First-principles data

* NbWCrMn (F-43m): r2SCAN nearest neighbours (Nb–Mn) 2.62 Å, nearest neighbours (W–Cr) 2.62 Å
* Suzuki phase Li6MgBr8: r2SCAN elastic constant (C11) 42.3 GPa, elastic constant (C12) 16.1 GPa, elastic constant (C44) 18.6 GPa